r2SCAN+rVV10 gives a shorted capacitor of wurtzite ZnO (0001) between N-ended MoN(0001) electrodes (8 cation planes thick, NiAs-type MoN strained to fit the film, abrupt single-domain model, at the interface that the polarization points away from) (remark: not checked against measurements; an electrode reconstructed) an O(film)–N(electrode) contacts per unit interface area of 3.7 per nm², a shortest distance from a film oxygen atom to an electrode nitrogen atom of 1.38 Å, a mean interfacial bond length between film O and electrode N of 1.38 Å, a Zn(film)–N(electrode) contacts per unit interface area of 3.7 per nm², a shortest distance from a film zinc atom to an electrode nitrogen atom of 2.26 Å and a mean interfacial bond length between film Zn and electrode N of 2.26 Å.